Simulation summary

Crystal  Space group  Method  Result
triclinic Fe<sub>3</sub>Al<sub>2</sub>Si<sub>3</sub>  #2  DFT (r2SCAN)  electron effective mass at 28° from the a axis 1.8 m_0; effective mass m<sub>n</sub>* for electrons 7° away from the c axis 4.4 m_0; electron effective mass at 15° from the normal to the ac plane 9.2 m_0
monoclinic Ag<sub>3</sub>NpCl<sub>7</sub>  #8  r2SCAN+rVV10  effective mass m<sub>n</sub>* for electrons 6° away from the c axis 3.9 m_0; m<sub>e</sub>* along b 9.6 m_0; conduction-band effective mass 6° off the bc-plane normal 17 m_0